First-principles data

Compound	Space group	System	Theory	Remark	Surface energy [J/m2]	expt.
CoMoTa2	Fm-3m, cubic	(110) surface plane, film thickness 4.5 Å	DFT (LDA)	doubtful: it includes the strain energy of another functional's geometry	2.90	-
AlScN2	P3m1, trigonal	(11-20) surface plane, film thickness 6.7 Å	PET-OMAD-S (machine-learned potential)	-	1.54	-
rock-salt KCl	Fm-3m	(110) surface, 13.5 Å film	SCAN	doubtful: it includes the strain energy of another functional's geometry	0.31	KCl (Fm-3m): surface energy = 0.11 J/m² (298 K)
CsCl-type RuSi	-	(110) surface plane, film thickness 6.2 Å	PET-OMat-S (machine-learned potential)	-	1.60	-
VTiO4	P-421m, tetragonal	(100) surface plane, film thickness 6.8 Å	DFT-r2SCAN	doubtful: it includes the strain energy of another functional's geometry	0.87	-
AlGa4Sb5	Imm2, orthorhombic	(100) surface plane, film thickness 4.3 Å	PET-MAD-S 1.6 (machine-learned potential)	-	0.50	-
CuCo2	I4/mmm, tetragonal	(110) surface plane, film thickness 3.6 Å	EAM (force field)	-	1.95	-
CuMg2	Fddd, orthorhombic	(010) surface plane, film thickness 6.7 Å	DFT (LDA)	doubtful: it includes the strain energy of another functional's geometry	1.11	-
InGa2As3	Imm2	(100) surface, 6.1 Å film	DFT-PBEsol	doubtful: it includes the strain energy of another functional's geometry	0.66	-
Ni2CoFe2	I4/mmm, tetragonal	(110) surface plane, film thickness 7.0 Å	DFT-PBE	doubtful: it includes the strain energy of another functional's geometry	2.54	-
HfZrO4	Pmmn	(010) surface, 7.1 Å film	DFT-PBEsol	-	1.14	-
Ni2H	R-3m, rhombohedral	(11-20) surface plane, film thickness 6.4 Å	MACE-MPA-0 (machine-learned potential)	-	3.00	-
ferruccite (NaBF4)	Cmcm	(001) surface, 6.9 Å film	DFT-PBE	-	0.13	-
FeNi	R-3m, rhombohedral	(11-20) surface plane, film thickness 4.9 Å	EAM (force field)	-	1.89	-
Ga2ZrSc	Pmmm, orthorhombic	(110) surface plane, film thickness 9.6 Å	PET-OMat-S (machine-learned potential)	-	1.16	-
wurtzite AlAs	P63mc, hexagonal	(10-10) surface plane, film thickness 6.9 Å	SCAN	doubtful: it includes the strain energy of another functional's geometry	0.77	-